DFT results

MACE-MPA-0 (machine-learned potential) predicts that Zn2InSb2 [I4/mmm] has a formation energy of 0.02 eV/atom.
r2SCAN meta-GGA predicts that Ca4Ag3Ge [No. 166] (at p = 1.5 GPa) has a lattice constant a of 5.105 Å, a lattice constant c of 25.35 Å, a density of 4.846 g/cm³, a mean distance to the nearest neighbour of 3.097 Å, a shortest distance from Ca to its first shell of neighbours of 3.075 Å and a longest distance from Ca to its first shell of neighbours of 3.622 Å.
HSE06 hybrid DFT gives BaAgPO4 [No. 113] a density of 4.249 g/cm³, a mean distance to the nearest neighbour of 1.812 Å, a lattice constant a of 6.004 Å and a lattice constant c of 7.376 Å.
r2SCAN meta-GGA predicts that RbCrS2O8 [No. 147] has a theoretical band gap of 3.01 eV.